Relaxed structures from a DFT study of interstitial H near the interface of Si2N2O on Si(001)

They can include metastable forms and reference structures, such as a clean host or a free molecule. Learned potentials proposed many of the starting structures, and made any amorphous part.

A periodic cell (H9N50O25Si161, net moment 1 μB), relaxed in r2SCAN:
245
Lattice="11.5491 0 0 0 11.5491 0 -0.0578 0.2343 28.0609" pbc="T T T"
O 7.357 7.474 0.105
N 11.324 0.233 0.169
N 3.498 3.334 0.359
Si 9.49 3.913 0.717
Si 6.538 11.485 0.678
Si 1.379 0.334 0.894
Si 5.099 3.7 0.921
Si 5.893 7.628 0.867
Si 1.362 7.767 0.909
Si 9.699 0.1 0.984
Si 10.476 7.809 0.99
Si 2.072 4.024 1.137
Si 1.897 9.809 2.035
Si 5.815 1.813 2.106
Si 9.621 5.872 2.076
Si 5.963 9.644 2.098
Si 9.524 2.066 2.248
Si 5.585 5.709 2.186
Si 9.757 9.677 2.249
Si 1.67 2.089 2.41
Si 1.92 5.981 2.364
Si 7.645 5.817 3.443
Si 3.898 9.762 3.373
Si 3.807 1.922 3.482
Si 7.625 1.995 3.59
Si 11.471 5.778 3.595
Si 7.787 9.622 3.567
Si 0.093 9.751 3.613
Si 11.358 2.046 3.739
Si 3.825 5.932 3.687
Si 3.829 0.05 4.88
Si 3.833 3.887 4.866
Si 7.672 3.943 4.895
Si 7.684 7.708 4.907
Si 11.533 7.769 4.912
Si 3.866 7.902 4.908
Si 7.699 11.587 4.907
Si 11.512 0.08 5.008
Si 11.475 3.952 5.046
Si 5.744 3.947 6.246
Si 1.927 0.078 6.29
Si 5.758 0.069 6.251
Si 9.579 0.052 6.331
Si 1.928 3.902 6.266
Si 9.542 3.943 6.335
Si 1.925 7.792 6.265
Si 5.769 7.811 6.289
Si 9.605 7.755 6.292
Si 1.924 2.004 7.646
Si 5.763 2.019 7.603
Si 1.94 5.835 7.606
Si 5.737 5.855 7.629
Si 1.9 9.705 7.649
Si 9.582 2.002 7.662
Si 9.589 5.849 7.686
Si 5.764 9.729 7.654
Si 9.578 9.682 7.679
Si -0.017 2.01 8.99
Si 3.85 2.033 8.987
Si 7.658 2.017 9.009
Si 0.013 5.813 8.978
Si 3.825 5.832 9.005
Si 7.651 5.849 9.021
Si -0.018 9.698 9.014
Si 3.833 9.721 9.01
Si 7.658 9.728 9.046
Si 0.007 7.734 10.322
Si 3.825 7.766 10.328
Si -0.014 0.102 10.354
Si 3.844 0.132 10.354
Si 7.659 0.124 10.396
Si 0 3.911 10.389
Si 3.827 3.921 10.404
Si 7.662 3.918 10.402
Si 7.648 7.777 10.358
Si 9.619 7.745 11.64
Si 9.613 0.116 11.71
Si 1.921 0.173 11.706
Si 9.612 3.918 11.747
Si 5.721 7.728 11.701
Si 1.918 7.778 11.696
Si 5.73 0.132 11.767
Si 1.905 3.924 11.797
Si 5.739 3.888 11.786
Si 5.694 9.677 12.976
Si 9.631 9.68 12.954
Si 1.9 9.766 12.962
Si 9.649 1.999 13.141
Si 5.753 5.82 13.112
Si 1.925 5.89 13.114
Si 9.581 5.876 13.063
Si 1.917 2.015 13.222
Si 5.729 2.015 13.25
Si 7.664 9.536 14.195
Si 3.778 9.702 14.336
Si -0.001 9.88 14.297
Si 11.499 6.033 14.395
Si 7.744 1.941 14.521
Si 3.858 5.805 14.505
Si 7.681 5.775 14.472
Si -0.018 2.086 14.598
Si 3.796 1.991 14.701
Si 7.654 11.361 15.574
Si 7.599 7.748 15.732
Si 3.782 7.805 15.716
Si -0.017 8.047 15.682
Si 0.011 4.205 15.827
Si 7.826 3.884 15.908
Si 3.823 11.443 15.905
Si 3.815 4.005 16.081
Si 11.448 11.668 16.101
Si 9.553 8.22 16.915
Si 5.86 10.695 16.902
H 11.451 1.275 17.144
Si 1.865 7.862 17.087
Si 5.652 8.178 17.065
Si 5.899 3.666 17.232
Si 9.324 11.107 17.179
Si 9.751 4.407 17.314
Si 1.806 4.638 17.321
Si 1.879 11.087 17.268
O 9.161 0.998 17.994
N 1.692 6.298 18.028
N 1.942 9.433 17.992
N 9.079 9.579 18.063
N 6.076 2.195 18.277
H 10.087 3.327 18.268
O 5.319 7.269 18.435
O 1.517 3.496 18.486
Si 9.775 6.571 18.464
N 1.978 0.642 18.613
N 6.304 4.695 18.627
Si 6.155 0.495 18.739
N 8.265 7.136 19.099
Si 1.744 2.192 19.414
Si 5.499 5.978 19.428
Si 8.824 1.458 19.496
Si 6.637 3.268 19.515
Si 8.295 8.831 19.491
N 11.025 7.041 19.644
N 4.866 11.197 19.614
Si 3.332 0.335 19.732
Si 1.118 6.548 19.683
Si 1.668 9.446 19.693
N 7.478 0.483 19.904
H 7.923 6.648 19.922
O 6.817 9.373 19.945
N 3.384 2.045 19.983
N 8.237 3.022 19.976
N 4.105 5.137 20.006
O 0.086 9.648 20.021
N 2.109 7.9 20.349
O 10.122 1.165 20.421
N 2.528 10.617 20.62
Si 4.119 3.412 20.675
Si 10.852 8.398 20.722
N 1.334 5.304 20.783
O 6.273 6.469 20.835
Si 5.514 10 20.761
N 0.812 2.475 20.929
O 5.713 3.132 20.861
N 9.232 8.78 20.95
Si 2.992 5.468 21.25
N 4.727 8.579 21.442
Si 7.482 0.332 21.612
Si 10.847 2.055 21.576
Si 8.435 3.264 21.692
O 10.049 3.485 21.78
Si 1.336 3.89 21.782
Si 3.075 8.121 21.819
N 3.053 3.874 21.883
N 6.021 11.119 22.009
H 7.704 4.44 22.143
Si 5.91 7.444 22.113
O -0.017 8.198 22.189
Si 2.419 10.768 22.291
N 8.712 10.974 22.342
N 8.037 1.769 22.499
N 3.045 6.573 22.529
Si 8.685 9.29 22.488
O 3.604 11.725 22.735
N 7.167 8.473 22.751
O 1.068 11.409 22.849
N 2.595 9.25 23.001
Si 5.125 0.313 23.233
N 10.752 1.415 23.205
Si 9.139 0.713 23.411
N 5.166 2.026 23.39
H 6.046 2.523 23.427
N 0.799 4.25 23.434
N 5.378 6.38 23.47
H 6.776 8.826 23.626
Si 11.1 8.073 23.749
Si 0.808 1.078 23.888
O 7.942 6.062 23.867
N 10.53 6.496 23.933
N 9.734 9.123 23.921
N 2.196 2.116 23.961
Si 3.771 5.967 23.998
Si 3.87 2.601 24.304
N 3.49 4.308 24.447
Si 11.312 5.096 24.418
Si 6.523 5.962 24.616
Si 1.883 3.67 24.669
Si 2.194 9.358 24.654
Si 9.207 5.943 24.822
N 5.397 11.346 24.829
N 0.875 8.216 24.854
N 8.519 11.564 24.907
N 9.867 4.35 25.013
H 1.784 10.696 24.958
H 5.208 10.4 25.136
O 6.546 4.458 25.223
Si 9.203 10.032 25.285
N 3.207 6.781 25.415
O 0.557 0.712 25.451
O 3.454 9.295 25.749
O 6.432 7.102 25.784
N 0.666 5.529 25.87
Si 1.509 6.98 25.878
N 4.121 2.072 25.974
Si 5.408 0.967 26.079
N 6.854 1.948 26.148
O 8.072 9.188 26.11
O 8.919 6.684 26.241
N 9.786 1.739 26.324
N 1.624 3.235 26.338
O 10.408 10.489 26.29
Si 8.251 0.978 26.37
Si 9.754 3.433 26.444
Si 10.971 0.478 26.545
Si 6.868 3.617 26.599
Si 7.699 7.701 26.607
Si 3.549 7.939 26.657
Si 2.936 2.432 27.147
Si 0.791 4.419 27.256
N 8.362 3.883 27.363
N 1.986 7.666 27.396
O 5.438 11.653 27.47
O 5.776 4.236 27.576
H 10.018 8.187 27.639
N 10.781 3.984 27.693
O 4.715 8.021 27.737
O 2.404 1.011 27.79
N 8.137 0.285 28.006

A periodic cell (H9N50O25Si161, net moment 1 μB), relaxed in r2SCAN:
245
Lattice="11.5491 0 0 0 11.5491 0 -0.0578 0.2343 28.0609" pbc="T T T"
O 7.348 7.471 0.106
N 11.318 0.227 0.173
N 3.493 3.335 0.361
Si 9.482 3.902 0.728
Si 6.528 11.476 0.675
Si 1.376 0.329 0.899
Si 5.096 3.697 0.923
Si 5.882 7.635 0.868
Si 1.361 7.776 0.91
Si 9.692 0.09 0.995
Si 10.477 7.8 0.987
Si 2.071 4.021 1.157
Si 1.893 9.808 2.044
Si 5.806 1.802 2.097
Si 9.619 5.864 2.074
Si 5.955 9.642 2.102
Si 5.58 5.707 2.178
Si 9.519 2.054 2.253
Si 9.75 9.662 2.251
Si 1.667 2.079 2.416
Si 1.919 5.986 2.364
Si 7.639 5.808 3.436
Si 3.894 9.749 3.377
Si 3.804 1.909 3.482
Si 7.615 1.976 3.586
Si 11.469 5.769 3.591
Si 7.781 9.608 3.568
Si 0.086 9.738 3.616
Si 11.354 2.029 3.741
Si 3.824 5.921 3.688
Si 3.829 3.872 4.866
Si 7.665 3.928 4.887
Si 7.677 7.691 4.91
Si 11.53 7.754 4.917
Si 3.866 7.887 4.914
Si 3.826 11.584 4.883
Si 7.693 11.57 4.909
Si 11.507 0.064 5.013
Si 11.474 3.938 5.041
Si 5.74 3.923 6.244
Si 1.923 0.058 6.293
Si 1.924 3.882 6.267
Si 9.537 3.921 6.326
Si 9.6 7.736 6.292
Si 1.923 7.771 6.268
Si 5.766 7.788 6.298
Si 5.754 11.595 6.254
Si 9.573 11.582 6.332
Si 1.92 1.983 7.646
Si 5.76 1.994 7.602
Si 1.936 5.813 7.606
Si 5.734 5.826 7.629
Si 1.899 9.683 7.649
Si 9.58 1.982 7.658
Si 9.584 5.824 7.677
Si 5.76 9.707 7.658
Si 9.573 9.659 7.675
Si 3.847 2.004 8.987
Si 7.656 1.988 9.007
Si 11.528 1.984 8.991
Si 0.006 5.783 8.974
Si 3.821 5.797 9.008
Si 7.649 5.81 9.015
Si 3.829 9.694 9.014
Si 7.658 9.698 9.046
Si 11.527 9.673 9.011
Si 0.002 7.704 10.315
Si 3.827 7.733 10.326
Si 7.646 7.737 10.347
Si 3.838 0.104 10.357
Si 7.662 0.096 10.398
Si -0.006 3.882 10.392
Si 3.818 3.883 10.411
Si 7.663 3.882 10.406
Si -0.017 11.624 10.357
Si 9.611 7.7 11.629
Si 1.915 0.144 11.711
Si 1.916 7.731 11.684
Si 5.726 7.69 11.697
Si 9.614 11.634 11.717
Si 5.732 0.104 11.758
Si 1.895 3.877 11.803
Si 5.736 3.856 11.78
Si 9.612 3.868 11.753
Si 9.618 9.63 12.932
Si 1.905 9.718 12.936
Si 5.713 9.646 12.964
Si 1.924 5.845 13.108
Si 5.75 5.784 13.111
Si 9.576 5.831 13.052
Si 1.89 1.974 13.25
Si 5.729 1.984 13.241
Si 9.657 1.959 13.169
Si 7.671 9.521 14.208
Si 3.786 9.64 14.303
Si -0.004 9.783 14.259
Si 11.496 5.953 14.383
Si 7.736 1.92 14.527
Si 3.851 5.768 14.508
Si 7.68 5.751 14.468
Si -0.028 2.016 14.687
Si 3.793 1.965 14.696
Si 7.665 11.352 15.594
Si 7.602 7.723 15.729
Si 3.788 7.771 15.718
Si -0.027 7.959 15.654
Si 7.826 3.866 15.904
Si 0.004 4.155 15.853
Si 3.839 11.394 15.851
Si 11.419 11.457 15.911
Si 3.808 3.974 16.093
Si 9.559 8.194 16.904
Si 5.86 10.659 16.901
Si 1.852 7.819 17.057
Si 5.658 8.154 17.06
Si 1.841 10.963 17.107
Si 5.902 3.651 17.221
Si 9.366 11.093 17.171
Si 9.741 4.396 17.322
Si 1.8 4.64 17.316
H 2.596 1.39 17.754
O 9.318 0.981 18.018
N 1.691 6.288 18.042
N 1.898 9.413 17.966
N 9.103 9.565 18.057
N 6.086 2.171 18.275
H 10.081 3.334 18.297
N 2.115 0.759 18.412
O 5.322 7.254 18.44
O 1.494 3.515 18.523
Si 9.77 6.558 18.462
N 6.306 4.674 18.632
Si 6.188 0.475 18.725
N 8.264 7.129 19.105
Si 5.519 5.971 19.429
Si 8.873 1.452 19.492
Si 1.72 2.31 19.545
Si 6.649 3.248 19.506
Si 8.304 8.826 19.479
N 4.885 11.208 19.633
Si 3.38 0.366 19.724
Si 1.115 6.555 19.686
N 11.02 7.029 19.652
Si 1.632 9.448 19.661
N 7.525 0.464 19.882
H 7.938 6.654 19.942
O 6.823 9.374 19.934
N 3.369 2.07 19.994
N 8.247 3.006 19.976
N 4.122 5.137 20.022
O 0.057 9.636 20.009
N 2.113 7.926 20.336
O 10.154 1.187 20.456
N 2.404 10.739 20.518
Si 4.139 3.435 20.7
Si 10.835 8.384 20.724
N 1.344 5.322 20.802
O 6.276 6.474 20.841
Si 5.544 10 20.772
O 5.721 3.104 20.853
N 0.8 2.513 21.005
N 9.221 8.774 20.952
Si 3.006 5.487 21.257
N 4.729 8.594 21.44
Si 7.512 0.333 21.599
Si 10.823 2.083 21.637
Si 8.419 3.268 21.692
O 10.031 3.513 21.807
Si 1.341 3.94 21.844
Si 3.076 8.137 21.807
N 3.057 3.892 21.896
N 6.048 11.132 22.003
H 7.668 4.437 22.123
Si 5.911 7.448 22.119
O -0.023 8.192 22.184
Si 2.386 10.824 22.222
N 8.737 10.979 22.341
N 8.041 1.77 22.497
N 3.049 6.598 22.531
Si 8.688 9.294 22.491
O 3.617 0.216 22.583
N 7.163 8.486 22.753
O 1.061 11.461 22.833
N 2.572 9.308 22.934
Si 5.11 0.339 23.193
N 10.741 1.438 23.249
Si 9.129 0.714 23.433
N 5.154 2.049 23.373
H 6.044 2.524 23.455
N 0.806 4.278 23.472
N 5.378 6.382 23.468
H 6.778 8.828 23.635
Si 11.099 8.075 23.748
Si 0.808 1.097 23.915
O 7.94 6.056 23.86
N 10.528 6.502 23.948
N 9.734 9.124 23.92
N 2.199 2.13 23.969
Si 3.773 5.981 24.009
Si 3.875 2.615 24.32
N 3.493 4.321 24.453
Si 11.314 5.117 24.462
Si 6.523 5.956 24.616
Si 2.197 9.378 24.609
Si 1.891 3.681 24.697
Si 9.199 5.939 24.825
N 0.898 8.222 24.822
N 5.333 11.363 24.791
H 1.79 10.714 24.925
N 8.496 11.553 24.91
N 9.87 4.353 25.023
H 5.173 10.41 25.09
O 6.546 4.451 25.216
Si 9.196 10.027 25.289
N 3.21 6.787 25.422
O 0.567 0.711 25.469
O 3.468 9.297 25.686
O 6.427 7.098 25.778
N 0.661 5.556 25.905
Si 1.514 7.001 25.886
N 4.119 2.08 25.98
Si 5.397 0.961 26.071
N 6.845 1.94 26.134
O 8.066 9.179 26.105
O 8.904 6.675 26.243
N 9.78 1.73 26.311
N 1.619 3.248 26.349
O 10.408 10.488 26.278
Si 8.242 0.973 26.378
Si 9.75 3.426 26.45
Si 10.967 0.475 26.555
Si 6.862 3.608 26.598
Si 7.69 7.695 26.612
Si 3.554 7.969 26.644
Si 2.931 2.436 27.16
Si 0.784 4.426 27.283
N 8.355 3.868 27.363
N 1.992 7.714 27.386
O 5.446 11.627 27.443
O 5.763 4.226 27.567
H 10.014 8.182 27.636
N 10.774 3.972 27.699
O 4.724 8.059 27.715
O 2.396 1.01 27.785
N 8.132 0.281 28.004

A periodic cell (H9N50O25Si161, charge +1), relaxed in r2SCAN:
245
Lattice="11.5491 0 0 0 11.5491 0 -0.0578 0.2343 28.0609" pbc="T T T"
O 7.357 7.454 0.11
N 11.325 0.228 0.178
N 3.5 3.328 0.366
Si 9.49 3.908 0.721
Si 6.537 11.476 0.677
Si 1.382 0.326 0.898
Si 5.101 3.695 0.924
Si 5.894 7.618 0.871
Si 1.366 7.761 0.914
Si 9.7 0.093 0.993
Si 10.48 7.799 0.991
Si 2.075 4.018 1.148
Si 1.901 9.801 2.039
Si 5.815 1.802 2.102
Si 9.623 5.864 2.079
Si 5.965 9.634 2.098
Si 5.586 5.699 2.19
Si 9.526 2.058 2.251
Si 9.759 9.665 2.25
Si 1.673 2.079 2.414
Si 1.924 5.975 2.369
Si 7.646 5.803 3.444
Si 3.902 9.747 3.374
Si 3.81 1.908 3.481
Si 7.625 1.98 3.588
Si 11.474 5.764 3.595
Si 7.789 9.606 3.567
Si 0.096 9.737 3.613
Si 11.36 2.033 3.74
Si 3.828 5.918 3.692
Si 3.837 3.869 4.865
Si 7.674 3.926 4.892
Si 7.686 7.691 4.907
Si -0.011 7.753 4.91
Si 3.871 7.887 4.91
Si 3.834 11.584 4.877
Si 7.702 11.57 4.903
Si 11.516 0.065 5.005
Si 11.479 3.937 5.046
Si 5.747 3.926 6.243
Si 5.762 11.598 6.247
Si 1.931 0.06 6.285
Si 1.933 3.882 6.264
Si 9.545 3.922 6.33
Si 9.609 7.734 6.286
Si 1.929 7.772 6.263
Si 5.773 7.791 6.293
Si 9.583 11.583 6.324
Si 1.928 1.983 7.642
Si 5.768 1.997 7.599
Si 1.946 5.814 7.602
Si 5.742 5.83 7.628
Si 1.906 9.686 7.642
Si 9.586 1.98 7.656
Si 9.593 5.827 7.68
Si 5.77 9.712 7.652
Si 9.585 9.66 7.667
Si -0.013 1.982 8.983
Si 3.855 2.006 8.982
Si 7.663 1.991 9.003
Si 0.018 5.786 8.969
Si 3.83 5.806 9.003
Si 7.658 5.821 9.016
Si -0.012 9.673 9.002
Si 3.837 9.7 9.006
Si 7.671 9.705 9.034
Si 0.013 7.708 10.306
Si 3.835 7.742 10.32
Si 7.658 7.754 10.341
Si -0.01 11.621 10.345
Si 3.847 0.108 10.352
Si 7.677 0.097 10.388
Si 0.002 3.882 10.381
Si 3.828 3.89 10.4
Si 7.675 3.889 10.398
Si 9.624 7.72 11.621
Si 1.919 0.133 11.702
Si 1.925 7.748 11.678
Si 5.737 7.72 11.687
Si 5.747 11.635 11.747
Si 9.628 11.635 11.711
Si 1.904 3.878 11.792
Si 5.747 3.867 11.771
Si 9.624 3.88 11.751
Si 9.629 9.641 12.939
Si 9.585 5.851 13.04
Si 1.911 9.722 12.952
Si 5.704 9.652 12.993
Si 5.779 5.809 13.084
Si 1.923 5.853 13.087
Si 1.896 1.971 13.227
Si 5.774 1.977 13.206
Si 9.677 1.964 13.158
Si 7.679 9.524 14.207
Si 3.773 9.656 14.343
Si 0.002 9.822 14.27
Si 11.503 6.009 14.371
Si 7.764 1.908 14.516
Si 3.868 5.825 14.455
Si 7.697 5.772 14.461
Si 3.827 1.859 14.619
Si -0.013 2 14.677
Si 7.669 11.348 15.598
Si 7.607 7.732 15.738
Si 11.515 8.002 15.667
Si 4.111 3.895 15.818
Si 11.511 4.178 15.791
Si 3.772 7.775 15.753
Si 7.889 3.873 15.873
Si 3.807 11.392 15.926
Si 11.437 11.477 15.945
H 3.024 4.248 16.942
Si 9.554 8.214 16.927
Si 5.862 10.67 16.908
Si 1.823 7.885 17.093
Si 5.661 8.158 17.07
Si 6.013 3.632 17.223
Si 9.366 11.116 17.181
Si 9.747 4.425 17.341
Si 1.815 11.108 17.267
Si 1.494 4.712 17.452
O 9.294 1.004 18.014
N 1.89 9.448 17.992
N 1.598 6.327 18.078
N 9.097 9.586 18.062
N 6.12 2.175 18.259
H 10.097 3.33 18.267
O 5.321 7.249 18.433
O 1.393 3.493 18.52
Si 9.765 6.593 18.501
N 1.909 0.662 18.61
N 6.31 4.675 18.62
Si 6.17 0.476 18.737
N 8.247 7.156 19.105
Si 5.502 5.963 19.428
Si 8.857 1.451 19.503
Si 1.694 2.19 19.452
Si 6.646 3.248 19.52
Si 8.286 8.854 19.493
N 4.854 11.22 19.61
Si 3.312 0.349 19.713
N 10.991 7.054 19.7
Si 1.639 9.468 19.701
Si 1.083 6.586 19.765
N 7.508 0.468 19.888
N 3.356 2.066 19.94
H 7.898 6.68 19.934
O 6.797 9.386 19.925
N 8.248 3.013 19.977
N 4.099 5.129 19.991
O 0.058 9.667 20.029
N 2.091 7.925 20.364
O 10.134 1.166 20.456
N 2.51 10.64 20.61
Si 4.11 3.409 20.662
O 5.7 3.103 20.84
N 1.334 5.306 20.804
O 6.264 6.461 20.835
Si 10.822 8.432 20.752
Si 5.503 10.01 20.76
N 0.807 2.478 20.97
N 9.203 8.804 20.96
Si 3.001 5.467 21.254
N 4.722 8.583 21.432
Si 7.493 0.334 21.609
Si 10.839 2.062 21.619
Si 8.432 3.267 21.699
O 10.044 3.496 21.798
Si 1.342 3.893 21.817
Si 3.075 8.133 21.83
N 3.06 3.873 21.882
N 6.022 11.135 21.994
H 7.684 4.441 22.126
Si 5.901 7.442 22.115
O -0.032 8.233 22.206
Si 2.416 10.786 22.29
N 8.71 10.979 22.359
N 8.037 1.772 22.498
N 3.052 6.58 22.524
Si 8.667 9.297 22.51
O 3.608 0.202 22.697
N 7.151 8.478 22.756
O 1.067 11.425 22.852
N 2.599 9.27 23.002
Si 5.124 0.331 23.222
N 10.745 1.421 23.237
Si 9.129 0.717 23.434
N 5.165 2.042 23.387
H 6.048 2.531 23.46
N 0.803 4.258 23.451
N 5.377 6.379 23.468
H 6.764 8.803 23.645
Si 11.091 8.084 23.769
Si 0.81 1.083 23.909
O 7.942 6.06 23.86
N 10.532 6.501 23.937
N 9.716 9.122 23.938
N 2.195 2.125 23.968
Si 3.772 5.971 24.005
Si 3.871 2.606 24.313
Si 11.314 5.104 24.433
N 3.489 4.314 24.451
Si 6.525 5.961 24.616
Si 1.885 3.677 24.69
Si 2.196 9.368 24.661
Si 9.205 5.944 24.82
N 5.387 11.354 24.815
N 0.877 8.226 24.859
N 8.506 11.565 24.921
N 9.868 4.354 25.016
H 1.792 10.709 24.958
H 5.219 10.403 25.117
O 6.549 4.459 25.224
Si 9.191 10.035 25.304
N 3.207 6.792 25.412
O 0.565 0.711 25.469
O 6.431 7.106 25.777
O 3.455 9.302 25.754
N 0.673 5.532 25.878
Si 1.51 6.986 25.884
N 4.122 2.072 25.978
Si 5.408 0.965 26.079
O 8.062 9.191 26.13
N 6.852 1.949 26.152
O 8.914 6.686 26.237
N 9.787 1.739 26.328
O 10.405 10.491 26.295
Si 8.249 0.982 26.384
N 1.626 3.235 26.35
Si 9.756 3.434 26.448
Si 10.971 0.478 26.556
Si 6.868 3.618 26.603
Si 7.694 7.697 26.612
Si 3.552 7.944 26.661
Si 2.938 2.427 27.156
Si 0.792 4.42 27.269
N 8.363 3.881 27.367
N 1.991 7.668 27.4
O 5.445 11.64 27.461
O 5.774 4.238 27.578
H 10.024 8.173 27.638
N 10.781 3.985 27.697
O 4.719 8.017 27.738
O 2.407 1.004 27.794
N 8.139 0.284 28.014

A periodic cell (H9N50O25Si161, charge +1), relaxed in r2SCAN:
245
Lattice="11.5491 0 0 0 11.5491 0 -0.0578 0.2343 28.0609" pbc="T T T"
O 7.356 7.473 0.112
N 11.324 0.238 0.178
N 3.499 3.34 0.365
Si 9.489 3.919 0.721
Si 6.535 11.488 0.679
Si 1.38 0.339 0.9
Si 5.099 3.707 0.923
Si 5.892 7.634 0.871
Si 1.362 7.775 0.911
Si 9.698 0.105 0.993
Si 10.475 7.815 0.992
Si 2.072 4.03 1.145
Si 1.895 9.815 2.041
Si 5.811 1.817 2.105
Si 9.617 5.879 2.079
Si 5.96 9.649 2.101
Si 5.581 5.715 2.189
Si 9.522 2.072 2.252
Si 9.754 9.68 2.254
Si 1.667 2.095 2.415
Si 1.917 5.989 2.368
Si 7.64 5.822 3.446
Si 3.895 9.765 3.377
Si 3.804 1.926 3.483
Si 7.62 1.998 3.591
Si 11.467 5.784 3.597
Si 7.782 9.626 3.57
Si 0.089 9.755 3.616
Si 11.354 2.052 3.743
Si 3.821 5.937 3.691
Si 7.693 0.041 4.908
Si 3.823 0.054 4.881
Si 3.828 3.889 4.866
Si 7.666 3.947 4.895
Si 7.675 7.712 4.91
Si 11.527 7.774 4.915
Si 3.86 7.906 4.912
Si 11.505 0.084 5.01
Si 11.47 3.957 5.048
Si 5.737 3.948 6.245
Si 1.92 0.081 6.29
Si 5.751 0.071 6.251
Si 9.572 0.057 6.332
Si 1.922 3.904 6.266
Si 9.535 3.947 6.335
Si 1.918 7.795 6.267
Si 5.762 7.813 6.296
Si 9.596 7.76 6.293
Si 1.916 2.006 7.645
Si 5.755 2.02 7.603
Si 1.933 5.838 7.604
Si 5.727 5.853 7.631
Si 1.891 9.709 7.649
Si 9.575 2.006 7.662
Si 9.578 5.853 7.684
Si 5.755 9.735 7.658
Si 9.569 9.686 7.68
Si 3.84 2.035 8.985
Si 7.65 2.019 9.007
Si 11.525 2.012 8.99
Si 0.004 5.816 8.971
Si 3.815 5.831 9.007
Si 7.641 5.846 9.02
Si 3.822 9.726 9.013
Si 7.65 9.732 9.048
Si 11.522 9.701 9.013
Si 0.002 7.734 10.316
Si 3.819 7.767 10.327
Si 3.829 0.139 10.356
Si 7.656 0.131 10.398
Si 11.524 0.103 10.355
Si -0.018 3.916 10.383
Si 3.807 3.918 10.406
Si 7.652 3.915 10.404
Si 7.638 7.775 10.352
Si 9.61 7.732 11.625
Si 9.607 0.115 11.719
Si 1.907 0.178 11.713
Si 5.715 7.732 11.701
Si 1.914 7.773 11.692
Si 5.721 0.143 11.759
Si 1.879 3.93 11.796
Si 5.723 3.901 11.779
Si 9.603 3.905 11.751
Si 9.633 9.659 12.93
Si 5.715 9.691 12.968
Si 1.905 9.76 12.952
Si 5.741 5.827 13.114
Si 1.917 5.891 13.119
Si 9.574 5.866 13.051
Si 1.846 2.027 13.229
Si 5.709 2.027 13.236
Si 9.642 1.993 13.166
Si 7.681 9.532 14.191
Si 3.799 9.683 14.322
Si -0.003 9.831 14.278
Si 11.486 6 14.388
Si 7.717 1.976 14.517
Si 3.852 5.821 14.515
Si 7.676 5.768 14.458
Si 3.752 2.076 14.656
Si 11.493 2.065 14.688
Si 7.687 11.386 15.541
Si 7.624 7.735 15.722
Si 3.775 7.822 15.741
Si -0.022 8.004 15.666
Si 3.522 11.515 15.745
Si 7.82 3.899 15.917
Si -0.006 4.206 15.855
Si 11.385 11.511 15.924
Si 3.801 4.031 16.107
H 4.721 11.439 16.822
Si 9.563 8.218 16.919
Si 6.125 10.563 17.019
Si 1.842 7.878 17.093
Si 5.676 8.111 17.067
Si 5.898 3.661 17.236
Si 9.347 11.125 17.175
Si 9.737 4.424 17.335
Si 1.786 4.658 17.338
Si 1.72 11.116 17.287
O 9.271 1.006 18.013
N 1.681 6.318 18.037
N 1.884 9.466 17.984
N 9.071 9.593 18.049
N 6.097 2.172 18.262
H 10.079 3.346 18.287
O 5.324 7.236 18.434
O 1.485 3.515 18.495
Si 9.773 6.583 18.483
N 1.919 0.673 18.604
N 6.311 4.677 18.634
Si 6.191 0.499 18.783
N 8.258 7.156 19.099
Si 1.72 2.22 19.432
Si 5.508 5.956 19.445
Si 8.866 1.462 19.509
Si 6.65 3.249 19.515
Si 8.297 8.847 19.499
N 4.86 11.213 19.588
Si 3.314 0.349 19.71
Si 1.115 6.562 19.7
N 11.019 7.049 19.661
Si 1.65 9.461 19.698
N 7.519 0.481 19.912
H 7.911 6.673 19.923
O 6.81 9.39 19.926
N 3.371 2.055 19.956
N 8.25 3.017 19.98
N 4.111 5.127 20.007
O 0.069 9.661 20.029
N 2.107 7.919 20.343
O 10.144 1.166 20.451
N 2.519 10.638 20.604
Si 4.119 3.405 20.676
Si 10.844 8.408 20.738
O 5.711 3.101 20.845
N 1.343 5.314 20.79
O 6.277 6.471 20.84
Si 5.51 10.01 20.761
N 0.81 2.493 20.946
N 9.224 8.795 20.956
Si 3.002 5.469 21.256
N 4.729 8.586 21.432
Si 7.498 0.34 21.627
Si 10.852 2.068 21.609
Si 8.436 3.27 21.702
O 10.048 3.497 21.794
Si 1.34 3.904 21.801
Si 3.077 8.131 21.818
N 3.058 3.873 21.885
N 6.021 11.141 21.991
H 7.691 4.444 22.133
Si 5.909 7.449 22.121
O -0.02 8.21 22.197
Si 2.418 10.787 22.284
N 8.719 10.981 22.359
N 8.043 1.776 22.509
N 3.055 6.583 22.524
Si 8.684 9.298 22.504
O 3.609 0.2 22.699
N 7.162 8.487 22.751
O 1.07 11.43 22.844
N 2.599 9.268 22.99
Si 5.122 0.334 23.224
N 10.755 1.427 23.229
Si 9.143 0.721 23.434
N 5.166 2.045 23.387
N 0.803 4.262 23.442
H 6.049 2.532 23.459
N 5.38 6.389 23.472
H 6.775 8.826 23.635
Si 11.1 8.08 23.761
Si 0.816 1.085 23.905
O 7.943 6.068 23.867
N 10.531 6.503 23.938
N 9.732 9.127 23.931
N 2.199 2.127 23.968
Si 3.774 5.978 24.005
Si 3.872 2.612 24.314
N 3.49 4.319 24.449
Si 11.314 5.106 24.429
Si 6.526 5.967 24.621
Si 1.885 3.682 24.682
Si 2.199 9.368 24.651
Si 9.207 5.948 24.826
N 5.39 11.358 24.816
N 0.883 8.226 24.852
H 1.794 10.709 24.946
N 8.515 11.568 24.919
N 9.869 4.356 25.016
H 5.213 10.41 25.12
O 6.547 4.463 25.224
Si 9.202 10.037 25.299
N 3.209 6.794 25.416
O 0.566 0.712 25.464
O 3.458 9.305 25.744
O 6.432 7.109 25.785
N 0.672 5.537 25.875
Si 1.512 6.99 25.883
N 4.124 2.079 25.979
Si 5.41 0.971 26.079
N 6.854 1.953 26.149
O 8.069 9.192 26.119
O 8.916 6.688 26.244
N 9.789 1.743 26.327
N 1.626 3.242 26.346
O 10.411 10.493 26.296
Si 8.252 0.986 26.381
Si 9.756 3.438 26.448
Si 10.974 0.482 26.555
Si 6.868 3.623 26.602
Si 7.698 7.704 26.614
Si 3.552 7.953 26.659
Si 2.938 2.437 27.155
Si 0.792 4.426 27.265
N 8.363 3.886 27.366
N 1.989 7.679 27.398
O 5.444 11.649 27.463
O 5.775 4.244 27.578
H 10.016 8.192 27.641
N 10.781 3.992 27.698
O 4.718 8.033 27.738
O 2.406 1.016 27.797
N 8.137 0.293 28.014
